DFT results

We ran r2SCAN on C2TaZr [R-3m, No. 166] and found that its electronic density of states near the Fermi level (within about 0.4 eV) is 0.267 states/eV per atom.
We ran PBEsol on a neutral Cu-on-In antisite (CuIn) in CuInY2 [P4/mmm, No. 123] (32-atom cell) and found that its electronic density of states near the Fermi level (within about 0.4 eV) is 0.872 states/eV per atom.
We ran revPBE on a neutral vacant Cu site (VCu) in CuTi [P4/nmm, No. 129] (under -1.5% of biaxial strain in the (001) plane, 32-atom cell) and found that its electronic density of states near the Fermi level (within about 0.4 eV) is 0.584 states/eV per atom.
We ran PBEsol on CoNi3Si8 [Pm-3m, No. 221] and found that its electronic density of states near the Fermi level (within about 0.4 eV) is 0.207 states/eV per atom.
We ran PBE on Sb substituting for Nb in TaNbW2C4 [P3m1] (1 in 4) and found that its electronic density of states near the Fermi level (within about 0.4 eV) is 0.387 states/eV per atom.
When CuSe2 [Pa-3, No. 205] is calculated with r2SCAN, the electronic density of states near the Fermi level (within about 0.4 eV) is 0.575 states/eV per atom.
When As2CoMnNa2 [P-4m2, No. 115] is calculated with optB88-vdW (remark: doubtful), the electronic density of states near the Fermi level (within about 0.4 eV) is 0.583 states/eV per atom, the DOS spin polarization near EF is -3.16 % and the largest atomic spin magnetic moment is 2.172 μ_B.
When a neutral vacant Co site (VCo) in CoNiSi4 [P4/mmm, No. 123] (24-atom cell) is calculated with PBE, the electronic density of states near the Fermi level (within about 0.4 eV) is 0.230 states/eV per atom.
When Pb at the Al position (PbAl) (next to 1 Cu and 3 Ru) in Al4CuRu [R-3m, No. 166] (1 in 16) is calculated with LDA (remark: doubtful: the average over energy may be far from the value at the Fermi level itself, and can even change the other way), the electronic density of states near the Fermi level (within about 0.4 eV) is 0.381 states/eV per atom.
We ran rev-vdW-DF2 on a neutral vacant Nb site (VNb) (site 1 of 2) in N5Nb4Ta [P-6m2, No. 187] (40-atom cell) and found that its electronic density of states near the Fermi level (within about 0.4 eV) is 0.235 states/eV per atom.
When a neutral vacant Ta site (VTa) in WC-type NTa (36-atom cell) is calculated with LDA, the electronic density of states near the Fermi level (within about 0.4 eV) is 0.194 states/eV per atom.
We ran GFN1-xTB (tight binding) on Sb substituting for Sn in SnGe6C [P3m1] (1 in 4) and found that its electronic density of states near the Fermi level (within about 0.4 eV) is 0.169 states/eV per atom.
We ran PBE on Li2NbTi [P4/mmm, No. 123] and found that its electronic density of states near the Fermi level (within about 0.4 eV) is 0.803 states/eV per atom and its ω_max(Γ) of the simulation cell is 485.6 cm⁻¹.
We ran r2SCAN on a neutral vacant N site (VN) in MoN [P6_3/mmc, No. 194] (32-atom cell) (remark: doubtful: the average over energy may be far from the value at the Fermi level itself, and can even change the other way) and found that its electronic density of states near the Fermi level (within about 0.4 eV) is 0.401 states/eV per atom.
We ran LDA on a neutral Tl vacancy in Na6TlBi [R-3m] (32-atom cell) and found that its electronic density of states near the Fermi level (within about 0.4 eV) is 0.349 states/eV per atom.
When Sc substituting for Ti in TiTaSi4 [C2] (1 in 5) is calculated with LDA, the electronic density of states near the Fermi level (within about 0.4 eV) is 0.388 states/eV per atom.